Computed values

## ScRh3Si7 (R-3c), Sn substituting for Si (9-fold site), 1 in 28
optB88-vdW results
density of states within about 0.4 eV of the Fermi level: 0.233 states/eV per atom

## Zn2Pt2Ba (I4/mmm), La replacing Ba (La(Ba)), 1/5 substitution
DFT-HSE06 results
density of states within about 0.4 eV of the Fermi level: 0.314 states/eV per atom

## W4VSi10 (Fmmm), neutral W vacancy (Vac(W)) (site 2 of 2), 45-atom supercell
vdW-DF3-opt2 results
density of states within about 0.4 eV of the Fermi level: 0.258 states/eV per atom

## Pt9ZnSn2 (P4/mmm)
SCAN+rVV10 results
density of states within about 0.4 eV of the Fermi level: 0.463 states/eV per atom

## GdAuCu4 (F-43m), neutral C interstitial, 24-atom cell
PBEsol+U results
density of states within about 0.4 eV of the Fermi level: 0.398 states/eV per atom
spin polarisation near the Fermi level: -2.83 %
net spin moment of the cell: 28.9 μB
largest spin moment on one atom: 6.913 μB

## Rh2TiSi (I4/mmm), neutral Ti vacancy (V(Ti)), 32-atom supercell
r2SCAN+rVV10 results
density of states within about 0.4 eV of the Fermi level: 0.341 states/eV per atom

## UOTe (P4/nmm), Cl substituting for O, 1 in 8
DFT-PBEsol results
remark: doubtful
density of states within about 0.4 eV of the Fermi level: 1.726 states/eV per atom
spin polarisation near the Fermi level: 93.47 %

## FeNi (R3m), Pt replacing Ni (Pt(Ni)) (site 3 of 4), x_Pt = 6.25%
DFT-r2SCAN results
density of states within about 0.4 eV of the Fermi level: 0.857 states/eV per atom
spin polarisation near the Fermi level: -66.86 %
net spin moment of the cell: 56.28 μB
largest spin moment on one atom: 2.945 μB

## Zn2BaGeSi (I4mm)
r2SCAN+SOC results
density of states within about 0.4 eV of the Fermi level: 0.161 states/eV per atom

## Ag2AuSr (R3m)
DFT-r2SCAN results
density of states within about 0.4 eV of the Fermi level: 0.309 states/eV per atom

## Cu3Au13 (Amm2)
DFT-PBEsol results
remark: doubtful
density of states within about 0.4 eV of the Fermi level: 0.277 states/eV per atom

## Pt2Si (P31m), Co replacing Pt (Co(Pt)) (4-fold site), 1/18 substitution
HSE12s results
density of states within about 0.4 eV of the Fermi level: 0.195 states/eV per atom

## Sn2AlLa9 (P4/mmm)
r2SCAN+D3(BJ)-ATM results
density of states within about 0.4 eV of the Fermi level: 1.137 states/eV per atom

## Nb5Ta8 (P-1)
DFT-r2SCAN results
density of states within about 0.4 eV of the Fermi level: 1.265 states/eV per atom

## NiHf6Te2 (P31m), neutral Te self-interstitial (Te(i)), 27-atom supercell
HISS results
density of states within about 0.4 eV of the Fermi level: 0.524 states/eV per atom

## L12 PtFe3 (Pm-3m), Zn replacing Pt (Zn(Pt)), x_Zn = 11.1%
HISS results
remark: doubtful: the cells may be in different spin or electronic states, so their differences needn't come from the stated change
density of states within about 0.4 eV of the Fermi level: 0.310 states/eV per atom
spin polarisation near the Fermi level: -49.84 %
net spin moment of the cell: 87.58 μB
largest spin moment on one atom: 3.335 μB

## Sn8Nb4S12Se11Cl (P3m1)
HSE06+D3(BJ) results
density of states within about 0.4 eV of the Fermi level: 0.166 states/eV per atom

## Ru2FeCr12 (I4/m)
DFT-r2SCAN results
remark: doubtful
density of states within about 0.4 eV of the Fermi level: 0.905 states/eV per atom
spin polarisation near the Fermi level: -1.41 %
largest spin moment on one atom: 2.589 μB
energy of mixing from Cr4Ru and Cr4Fe in the I4/m structure: -8.886 meV/atom

## PtLaMg2 (Cmcm)
r2SCAN+SOC results
density of states within about 0.4 eV of the Fermi level: 0.537 states/eV per atom

## VRuRhZn (F-43m), Ti substituting for V, 1 in 8
r2SCAN+D3(BJ)-ATM results
density of states within about 0.4 eV of the Fermi level: 0.205 states/eV per atom

## AuPdO2 (P6_3/mmc)
rev-vdW-DF2 results
density of states within about 0.4 eV of the Fermi level: 0.575 states/eV per atom

## NbYAsO (P4/nmm), neutral Nb vacancy (V(Nb)), 32-atom supercell
DFT-r2SCAN results
density of states within about 0.4 eV of the Fermi level: 0.301 states/eV per atom

## Ti4MoCu3 (P4/mmm), Mn substituting for Mo, 1 in 4
DFT-r2SCAN results
remark: doubtful
density of states within about 0.4 eV of the Fermi level: 0.829 states/eV per atom
spin polarisation near the Fermi level: 8.55 %
net spin moment of the cell: 8.918 μB
largest spin moment on one atom: 1.187 μB

## CaSrBa2 (Cm), Hf replacing Ca (Hf(Ca)), 1/9 substitution
rev-vdW-DF2 results
remark: doubtful: a missing or small moment may come from starting with too little spin, or none
density of states within about 0.4 eV of the Fermi level: 1.389 states/eV per atom